We ran rev-vdW-DF2 on the band of the O-H stretch of OH bonded to two Al (the lower in wavenumber of 2 such; one mode per cell) at the reacting site before the step O-H* + Ru(EtCp)2 → O-Ru(EtCp)* + EtCpH on hydroxylated α-Al2O3(0001) (15.3 bridging OH/nm²) (1.4 nm² surface cell) and found that its ⟨d⟩ of the stretching bonds is 0.972 Å.